Computed values

With ωB97M-V/SMD//B3LYP-D4, we obtain for the second transition state for cleavage of the In–O bond in the In2O3 cluster model InF2(H2O)-OIn(OH)2(H2O) by HF2⁻ in water (3 further explicit waters, etchant at 1 mol/L, a path on which the metal first binds the new group; at this point: In-F forms) a In-O Wiberg bond order (bond to the leaving group) of 0.39, an intrinsic atomic orbital charge on the central In of 1.66 e, an intrinsic atomic orbital charge on the leaving O of -0.91 e and a In-F Wiberg bond order (forming bond) of 0.07.